Calculated properties

Zn3Ga2Se6 (space group R3), -2% biaxial strain in the (10-10) plane | PET-MAD-S 1.6 (machine-learned potential) | volume per atom 23.3 Å³/atom
Zr4V4SiGe3 (space group Pm) | HSE06 | volume per atom 16.5 Å³/atom